DFT results

At the r2SCAN+rVV10 level, a Ni adatom on Au(111) shows a distance to the nearest Au atom (at its lowest site) of 2.47 Å, a height above the clean surface's outermost atom (at its lowest site) of 1.74 Å, a Bader charge (at its lowest site) of 0.40 e, a magnitude of its Hirshfeld spin moment (at its lowest site) of 1.11 μB and an energy in the hcp hollow less that in the fcc hollow of 0.041 eV.